Calculated properties

When a surface W atom (bonded to 10 W, and to Si and I of the adsorbate; 0.1 Å above the adsorbate-free surface's top heavy atom; one of 2 alike) beside reacted SiI4 (split into Si (on W) and 4 × I (on W)) on clean W(110) surface (at a coverage of 0.88/nm²) is calculated with r2SCAN+rVV10 (remark: other products may be lower), the shortest bond length W-W is 2.71 Å, the longest bond length W-W is 3.28 Å, the bond length W-Si (to the adsorbate) is 2.48 Å and the bond length W-I (to the adsorbate) is 2.95 Å.